orthorhombic Ta3TiRu2Rh2Co4Al4 (Fmm2) | PBEsol | density of electronic states g(E) within roughly 0.4 eV on either side of the Fermi level: 0.696 states/eV per atom | spin polarisation near the Fermi level: 19.41 % | largest single-site spin moment (m_max): 0.730 μ_B | ΔH_mix relative to Ti2RuRhCo2Al2 (P-4m2) and Ta2RuRhCo2Al2 (P-4m2): 0.326 meV atom⁻¹
rhombohedral VMn3Te8 (R-3m), 2D sheet, 1 layer | rVV10 | net spin moment: 0.82 μB per atom
(101)-oriented tetragonal Ba3Mg2 surface (P4/mmm), 12.6 Å film | HSE03 | work function: 2.66 eV
monoclinic HfS3 (P21/m) | RS-DDH | theoretical widest gap in the density of states around EF: 2.061 eV | theoretical E_LUMO − E_HOMO: 2.061 eV; vs lab value: optical gap = 1.95 eV (ZrSe3 type, diffuse reflectance spectroscopy)
tetragonal ordered W0.375Mo0.625 (P4mm) | HSE06 | density of electronic states g(E) within roughly 0.4 eV on either side of the Fermi level: 0.407 states/eV per atom
tetragonal Y2CdSe4 (I41/amd), bismuth substituting for selenium, 1 in 16 | r2SCAN | theoretical E_LUMO − E_HOMO: 0.000 eV
tetragonal AuAl (I4/mcm), silicon substituting for aluminum, 1 in 16 | WC (remark: doubtful: it includes the strain energy of another functional's geometry) | ΔE_sub: 0.51 eV
orthorhombic Ti2WAl9 (Fmmm) | EAM (force field) (remark: doubtful: it relaxed to a cell whose proportions differ from the given one's by over 8%) | polycrystalline shear wave velocity: 2.448 km/s | elastic Debye temperature θD: 319.8 K
(10-11)-oriented trigonal Ce2N2Se surface (P-3m1), 6.1 Å film | PET-OMat-S (machine-learned potential) | E_surf: 1.04 J/m²
Mg9In2Sn (P4/mmm), neutral N interstitial, 24-atom cell, from the pure elements | PET-OMAD-S (machine-learned potential) | defect formation enthalpy ΔHf: -1.96 eV
trigonal Au6GeBi2 (P-3m1) | HSE12 | theoretical E_gap: 0.00 eV
β-Zn2V2O7 (C2/m) | PBEsol | median photon energy of the optical transitions: 5.121 eV
Sc3IrGa2Al3, (10-10) film, about 12 Å thick (on the ordered crystal's own axes), with Si for the outermost Ga | r2SCAN | work function: 3.31 eV
orthorhombic Ti5Si (Cmmm) | PBEsol (remark: doubtful: it relaxed to a cell whose proportions differ from the given one's by over 8%) | formation energy: -0.31 eV/atom
monoclinic BeAs2 (P21/c), neutral vacancy on the arsenic sublattice (site 1 of 4), 48-atom cell | PBEsol | theoretical E_LUMO − E_HOMO: 0.000 eV
CoPt2 (I4/mmm), (100) surface, 6.7 Å film | EAM (force field) | E_surf: 2.62 J/m²
(110)-oriented tetragonal CdSn4Se5 surface (I4/mmm), 11.8 Å film | r2SCAN | theoretical E_gap: 0.65 eV
cubic ScPd (Pm-3m), gold substituting for palladium, 1 in 16 | r2SCAN | ΔE_sub: 0.13 eV
tetragonal Zr3Ge2 (P4/mbm), niobium substituting for zirconium (4-fold site), 1 in 18 | HSE06 | density of electronic states g(E) within roughly 0.4 eV on either side of the Fermi level: 0.546 states/eV per atom
V2S (P4/nmm), sheet, 2 layers | HSE06+D3(BJ) | theoretical E_gap: 0.00 eV
(10-10)-oriented hexagonal La2RuCo3 surface (P63/mmc), 8.9 Å film | PBEsol | average distance from each atom to its closest neighbor: 2.551 Å | slab thickness between the outermost nuclei: 7.946 Å | minimum interatomic distance: 2.328 Å
(11-20)-oriented rhombohedral Co4Pd2Ni surface (R3m), 6.4 Å film | LDA (remark: doubtful: it includes the strain energy of another functional's geometry) | E_surf: 2.63 J/m²
(110)-oriented tetragonal La2IrPd surface (P4/mmm), 5.0 Å film | HSEsol | work function: 2.60 eV
SnGeSi4N8 (I-4), neutral Ge interstitial, 28-atom cell | HSE06 | theoretical widest gap in the density of states around EF: 1.235 eV | theoretical E_LUMO − E_HOMO: 1.235 eV
cubic RhCo2 (Fd-3m), neutral rhodium on the cobalt site, 24-atom cell | r2SCAN | density of electronic states g(E) within roughly 0.4 eV on either side of the Fermi level: 0.791 states/eV per atom | spin polarisation near the Fermi level: -69.30 % | net spin magnetic moment per cell: 38.03 μ_B | largest single-site spin moment (m_max): 2.118 μ_B
rhombohedral Mg2IrCu3 (R-3m), neutral vacancy on the copper sublattice, 24-atom cell, from the pure elements | PBEsol | defect formation enthalpy ΔHf: 1.27 eV
(010)-oriented orthorhombic CoGa2Al6 surface (Immm), 11.9 Å film | PBEsol | E_surf: 1.30 J/m²
Pd2AuAg2In2 (C2/m) | r2SCAN | lattice parameter a: 9.281 Å | cell length b: 4.158 Å | c: 6.479 Å
tetragonal CrFe2GaC (P4/mmm), neutral iron on the chromium site, 30-atom cell | r2SCAN+rVV10 | density of electronic states g(E) within roughly 0.4 eV on either side of the Fermi level: 0.676 states/eV per atom | spin polarisation near the Fermi level: -31.20 % | net spin magnetic moment per cell: 38.22 μ_B | largest single-site spin moment (m_max): 2.229 μ_B
(110)-oriented tetragonal Ta3Nb4 surface (I4/mmm), 11.6 Å film | HSE06 (remark: doubtful: it includes the strain energy of another functional's geometry) | E_surf: 2.41 J/m²
tetragonal ZrPtIn5 (P4/mmm), iron substituting for platinum, 1 in 4 | HSE06 (remark: doubtful: it includes the strain energy of another functional's geometry) | ΔE_sub: 2.12 eV
TaW2Mo8 (C2/m), (001) surface, 11.9 Å film | HSE06 | work function: 3.99 eV